PdNi3Ge4 (Pm) by GGA-PBE => density of states within about 0.2 eV of the Fermi level 0.287 states/eV per atom
Ba$_4$Zr$_3$SnO$_{12}$ (P4/mmm), biaxially strained by +2% in the (001) plane by GGA-PBEsol => mean electron effective mass 0.60 electron masses
In$_2$GaAl$_2$P$_5$ (R3m), uniaxial strain ∥ [1$\bar{1}$00]: +3.6%, transverse dimensions constant by GGA-PBEsol (remark: doubtful) => static dielectric constant 13
3R graphite (carbon), biaxially strained by -2% in the (0001) plane by r²SCAN+rVV10 => energy relative to the unstrained cell 29.97 meV/atom, mean in-plane stress, positive in tension -28.52 GPa